Calculated properties

HSE06 on r²SCAN+rVV10 geometries run on polar orthorhombic (Pca21) Hf0.5Zr0.5O2 with Zn on 3.12% of the cation sites and compensating vacancies on 1.56% of the O sites, stress-free, one quasi-random Zr16Hf15ZnO63 cell, uniform polarization reversal with oxygen crossing the cation planes, through Pbcm finished: calculated VBM–CBM gap (at the transition state) = 4.9 eV
transition-state theory on r²SCAN+rVV10 run on amorphous Al2O3 surface bearing 7.2 OH groups per nm², bis(ethylcyclopentadienyl)ruthenium adsorbed on a full inhibitor layer of acetic acid (bound by AcOH + OH* → C2H3O2* + H2O; 5.4 per nm²), less one molecule per cell,, in-plane cell area 1.11 nm² (remark: not checked against measurements; one patch of a glass that a learned potential made; the reference layer relaxed to a lower form; the slab has a lower form; with estimated vibrations) finished: activation energy for molecular desorption from the Arrhenius equation at 250 °C = 0.74 eV, log10 of the desorption prefactor of the molecularly adsorbed species in s⁻¹ at 250 °C = 18.2, common logarithm of k_des in s⁻¹ for the molecularly adsorbed species leaving intact at 150 °C = 9.4, common logarithm of k_des in s⁻¹ for the molecularly adsorbed species leaving intact at 250 °C = 11.1, common logarithm of k_des in s⁻¹ for the molecularly adsorbed species leaving intact at 350 °C = 12.2
transition-state theory on optB88-vdW//r²SCAN+rVV10 run on amorphous Si3N4 with 4.3 NH2 and 4.3 NH per 100 Å² of surface, WOCl4 adsorbed, in-plane cell area 1.16 nm² (remark: not checked against measurements; includes a surface proton's move; one patch of a glass that a learned potential made; the slab has a lower form) finished: activation energy for molecular desorption from the Arrhenius equation at 250 °C = 1.88 eV, common logarithm of k_des in s⁻¹ for the molecularly adsorbed species leaving intact at 150 °C = -3.9, common logarithm of k_des in s⁻¹ for the molecularly adsorbed species leaving intact at 250 °C = 0.4, common logarithm of k_des in s⁻¹ for the molecularly adsorbed species leaving intact at 350 °C = 3.3, common logarithm of k_des in s⁻¹ for the molecularly adsorbed species leaving intact at 450 °C = 5.4
transition-state theory on HSE06-D3(BJ)//r²SCAN+rVV10 run on amorphous Si2N2O slab bearing NH2 (1.7 nm⁻²), OH (3.4 nm⁻²) and NH (3.4 nm⁻²), reaction N-H* + Ru(tmm)(CO)3 → N-Ru(CO)3(tmm·H)* (Ru(tmm)(CO)3 = tricarbonyl(trimethylenemethane)ruthenium), 1.18 nm² supercell, gas pressure 10 Pa (remark: r2SCAN+rVV10 missed its lab check on sticking probabilities; a lower path may exist; its edge-sharing tetrahedra may be unusually reactive; one patch of a glass that a learned potential made; the product can fall back, so it assumes a further step that takes 1 s; the slab has a lower form; with estimated vibrations) finished: base-10 logarithm of the per-site net rate in s⁻¹ at 150 °C, assuming no competing reactions = -17.4, base-10 logarithm of the per-site net rate in s⁻¹ at 250 °C, assuming no competing reactions = -16.7, base-10 logarithm of the per-site net rate in s⁻¹ at 350 °C, assuming no competing reactions = -16.3, base-10 logarithm of the per-site net rate in s⁻¹ at 450 °C, assuming no competing reactions = -15.9
r²SCAN+rVV10//rev-vdW-DF2 run on Ni(PF3)3 surface species on NiSi(010) with Ni and Si in the outermost layer (axis lengths b < a < c) (remark: the same calculation in rev-vdW-DF2 missed its lab check; the surface itself rearranges) finished: E_f (vs. Ni(s), HF(g), PH3(g), H2(g)) = -7.83 eV
a mean-field microkinetic model on RPBE//rev-vdW-DF2 (worse than guessing on published processes) run on thermal AB-cycle ALD of MoSi2 (A = MoO2Cl2, B = SiH3N(CH3)2) on Si-terminated tetragonal MoSi2(112), doses: 10 Pa for 2 s then 100 Pa for 10 s, with 5 s purges (remark: this model missed its lab check; some by-products' volatility is assumed; saturation is unsure, as dense layers rebuild the surface; no growth of MoSi2, with solid SiO2 favoured; that may be false, as this functional puts deposition too far uphill; not yet steady) finished: net Mo GPC at 100 °C = 0.00 atoms/nm², net Si GPC at 100 °C = 0.00 atoms/nm², net Mo GPC at 200 °C = 0.00 atoms/nm², net Si GPC at 200 °C = 0.00 atoms/nm², net Mo GPC at 300 °C = 0.00 atoms/nm², net Si GPC at 300 °C = 0.028 atoms/nm²
B2GP-PLYP-D3(BJ)//ωB97X-D3(BJ) run on the gas-phase dissociative ionization e⁻ + CH2SiMe3 → CH3Si(CH)(CH3)2⁺ (rearranged) + H + 2 e⁻, parent molecule: trimethylsilylmethyl radical (remark: not checked against measurements) finished: thermochemical threshold at 0 K = 10.05 eV
PBEsol ΔSCF on r²SCAN+rVV10 geometries run on bare Ge(111), with adatoms and rest atoms (2×2), surface Ge atom (bonded to 4 Ge; level with the surface's top heavy atom; one of 3 alike) (remark: the real surface's full reconstruction is left out; a 3p hole stands in for the 3d one) finished: germanium 3d5/2 ionisation energy referred to the vacuum level and calibrated against one measured line = 33.86 eV, XPS chemical shift of Ge 3d5/2 from the substrate component = 0.01 eV
ωB97X-D3(BJ) run on gaseous MnBr(CO)4⁻, doublet, anion of: bromotetracarbonylmanganese finished: d(Mn–Br) = 2.481 angstrom, min. Mn-C distance (centre to ligand) = 1.791 angstrom, maximum centre-to-ligand Mn–C distance = 1.843 angstrom, narrowest Br–Mn–C angle = 87 deg, maximum bond angle θ(Br-Mn-C) = 132 deg, smallest C–Mn–C bond angle = 91 deg
ωB97X-D3(BJ) run on TS(MoI4 + H → MoI3 + HI, gas-phase abstraction), quartet path finished: breaking molybdenum–iodine bond distance = 2.74 angstrom, Mayer bond order for the Mo-I bond being cleaved = 0.77, r_H–I (forming bond) = 1.82 angstrom, MBO of the forming H–I bond = 0.51
r²SCAN+rVV10 run on clean Ru(0001), surface Ru atom (bonded to 9 Ru, and to F of the adsorbate; level with the adsorbate-free surface's top heavy atom; one of 6 alike) beside reacted XeF2 (split into Xe (on Ru) and 2 × F (on Ru)), surface coverage 0.99 nm⁻² (remark: other products may be lower) finished: shortest Ru–Ru bond length = 2.57 angstrom, maximum bond distance r_max(Ru–Ru) = 2.74 angstrom, Ru(surface)-F(adsorbate) bond distance = 2.26 angstrom
rev-vdW-DF2//r²SCAN+rVV10 run on F/W(110) with 1.2 F atoms nm⁻² adsorbed on the originally clean surface, reaction HF(g) → F(surface) + 1/2 H2(g), 0.85 nm² slab cell (remark: r2SCAN+rVV10 missed its lab check) finished: average reaction energy from zero to this coverage = -1.17 eV
r²SCAN+rVV10 run on clean Pt(111), reaction [C6H6N]H* + Hf(NMe2)4 → [C6H6N]Hf(NMe2)3* + HNMe2 (Hf(NMe2)4 = tetrakis(dimethylamido)hafnium) at a full inhibitor layer of aniline (bound by aniline → aniline*; 1.8 per nm²), in-plane cell area 1.67 nm² finished: shorter of the two reacting H-N distances at the TS = 1.25 angstrom, longer of the two H-N distances involved in the reaction at the transition state = 1.35 angstrom, shorter of the two reacting Hf-N distances at the TS = 2.18 angstrom, longer of the two Hf-N distances involved in the reaction at the transition state = 2.56 angstrom
ωB97M-V//ωB97X-D3(BJ) run on gas-phase ion-pair dissociation e⁻ + InH2I → InH2⁺ + I⁻ + e⁻ (remark: not checked against measurements) finished: thermochemical threshold at 0 K = 6.73 eV
PBE0-D3(BJ)//ωB97X-D3(BJ) run on dissociative electron attachment to gas-phase IrI2 yielding IrI⁻ + I (remark: not checked against measurements; includes a large, rough spin-orbit shift; a ground state's spin is unsure) finished: thermochemical threshold at 0 K = 0.95 eV
r²SCAN+rVV10 run on free-standing (110) slab of nonpolar orthorhombic (Pbcn) ZrO2 with 2 cation layers, pristine surface, fixed symmetry, indexed using lattice parameters 5.0, 5.6 and 5.2 Å (remark: this method missed its lab check; the Pbcn crystal isn't quite a minimum; keeps its phase only while its symmetry is held) finished: interlayer relaxation between cation layers 1 and 2 relative to the bulk (numbered from the surface, averaged over both faces) = -0.6 %
HSE06 on r²SCAN geometries run on amorphous InGaZnO4 with a low mass density of 4.75 g cm⁻³, In atom (neighbours O at 2.11, 2.11 and 2.14 Å; nearest metal Zn at 3.33 Å; 2.36 Å from the defect) with the most spin in its sphere at an O vacancy (charge +1; the missing O was bonded to 1 In, 1 Ga and 2 Zn; nearest metals Zn at 2.1 Å, Ga at 2.2 Å, In at 2.4 Å, Zn at 2.9 Å and Zn at 2.9 Å) (remark: not checked against measurements; a learned potential made the glass; this method's Ga and In couplings were 30 to 70% too small in two measured radicals; the isotropic part lacks core polarization; this form is never the stable one in HSE06) finished: isotropic ¹¹⁵In HFCC = 6998 MHz, principal hyperfine parameter A_ii of ¹¹⁵In (smallest in magnitude) = 6898 MHz, intermediate-magnitude principal value of the ¹¹⁵In hyperfine tensor = 6901 MHz, ¹¹⁵In hyperfine interaction along the principal axis of strongest coupling = 7194 MHz
ωB97M-V//ωB97X-D3(BJ) run on gaseous As(vinyl), name: vinylarsenic (remark: not checked against measurements) finished: vertical ionization potential = 8.26 eV, adiabatic ionization energy = 8.19 eV, E(neutral) − E(anion) with both at the neutral equilibrium geometry = 0.95 eV, AEA = 1.03 eV, vertical photodetachment energy of the anion = 1.04 eV
ωB97M-V//ωB97X-D3(BJ) run on TiOI⁺ formation from gas-phase TiOI2 (e⁻ + TiOI2 → TiOI⁺ + I + 2e⁻) (remark: not checked against measurements; includes a large, rough spin-orbit shift) finished: thermochemical threshold at 0 K = 10.85 eV
scalar-relativistic LDA run on an isolated pair of neutral Ne and Cs atoms, lowest electronic state found, relative to the separate atoms (remark: not checked against measurements) finished: interaction energy at a separation of 0.6 Å = 614.9 eV, interaction energy at a separation of 0.7 Å = 382.9 eV, interaction energy at a separation of 0.8 Å = 237.4 eV, interaction energy at a separation of 0.9 Å = 146.9 eV, interaction energy at a separation of 1 Å = 92.79 eV, interaction energy at a separation of 1.1 Å = 60.50 eV
detailed balance with unit sticking on rev-vdW-DF2 run on CH2CNH adsorbed on Ni-terminated δ-Ni2Si(100) (axes b < a < c) (remark: this method missed its lab check on binding energies) finished: log10 of the desorption rate constant in s⁻¹ at 200 °C = -3.0, log10 of the desorption rate constant in s⁻¹ at 300 °C = 0.6, log10 of the desorption rate constant in s⁻¹ at 400 °C = 3.1
r²SCAN+rVV10 run on amorphous SiO2 with one OH group to six Si (modelled as Si36O75H6), reaction Si-OH + HCl → Si-Cl + H2O of one molecule with one Si-OH bond, at one 1.62 Å bond picked for a low transition state, with the attacked Si bonded to 4 O, and the leaving O to 1 H and 1 Si at an angle of 118° to the bond (remark: the glass is a bond-switching model) finished: zero-point energy correction to the pre-reaction complex energy (relative to the free gas and the empty glass) = 0.06 eV, ΔZPE of reaction (free gas + empty glass → reacted glass + gas-phase by-product) = 0.05 eV
r²SCAN+rVV10 run on amorphous SiO2 with 4.1 OH per nm², reaction O-H* + Si(NCO)4 → O-Si(NCO)3* + HNCO, 1.45 nm² cell (remark: this method missed its lab check on barriers; one patch of a glass that a learned potential made; the adsorbed and transition states count from slightly different forms of the surface; the slab has a lower form) finished: activation energy from the adsorbed state = 1.37 eV
rev-vdW-DF2 run on CH3Cl* → CH3* + Cl* on Mo(111) (remark: not checked against measurements) finished: ΔE_rxn (species adsorbed separately) = -2.36 eV